{"compound": "low-density non-crystalline InGaZnO4 (mass density 5.24 g/cm³)", "system": "Ga atom (bonded to 4 O; 3.76 Å from the defect) at interstitial H (charge -1; as H on metal; nearest metals Zn at 1.8 Å, In at 1.9 Å, In at 2.8 Å, Ga at 2.8 Å and In at 3.1 Å)", "method": "LAK on r2SCAN geometries", "remark": "such values missed their lab check; a learned potential made the glass; usually not the lowest form at this charge", "⁷¹Ga QCC (C_Q) [MHz]": -15.0}